Computed values

- amorphous InGaZnO_x (In/Ga/Zn molar ratio 2/3/1), Ga atom (bonded to 4 O; to 5 O without the defect; 2.30 Å from the defect) at an O vacancy holding two H (charge +2; as one H on metal and a hydroxyl; the missing O was bonded to 1 In, 2 Ga and 1 Zn; nearest metals Ga at 1.8 Å, Ga at 2.3 Å, In at 2.4 Å, Zn at 2.8 Å and Ga at 3.4 Å): HSE06 on r²SCAN geometries (remark: such values missed their lab check; a learned potential made the glass) ⁷¹Ga quadrupole coupling C_Q (eQV_zz/h) -16.4 MHz
- amorphous In-Ga mixed oxide with a molar In-to-Ga ratio of 2:1, Ga atom (neighbours O at 1.87, 1.89, 1.95 and 1.98 Å; H at 1.93 Å; nearest metal In at 3.03 Å; 1.93 Å from the defect) at an O vacancy with one H 2.6 Å away (charge -1; as H on metal; the missing O was bonded to 3 In and 1 Ga; the metals nearest to the vacant site are In at 1.7 Å, Ga at 2.2 Å, In at 2.2 Å, Ga at 2.5 Å and Ga at 3.5 Å): r²SCAN (remark: such values missed their lab check; a learned potential made the glass; metals trap two of the electrons, and in HSE06 such forms are almost never as stable as charge +1) ⁷¹Ga quadrupole coupling C_Q (eQV_zz/h) 10.3 MHz, EFG asymmetry parameter η 0.38
- amorphous InGaZnO_x (In/Ga/Zn molar ratio 1/2/1), Ga atom (bonded to 4 O at 1.82 to 1.92 Å), defect-free, melt-quenched sample 5: LAK on r²SCAN geometries (remark: such values missed their lab check; a learned potential made the glass) ⁷¹Ga quadrupole coupling C_Q (eQV_zz/h) 22.4 MHz
- amorphous InGaZnO4, Ga atom (bonded to 4 O; 2.47 Å from the defect) at an O vacancy holding two H (charge 0; as one H on metal and a hydroxyl; the missing O was bonded to 3 In; nearest metals In at 2.0 Å, In at 2.2 Å, In at 2.3 Å, Zn at 3.0 Å and In at 3.2 Å): HSE06 on r²SCAN geometries (remark: such values missed their lab check; a learned potential made the glass; includes a lasting rearrangement of the glass) ⁷¹Ga quadrupole coupling C_Q (eQV_zz/h) 19.8 MHz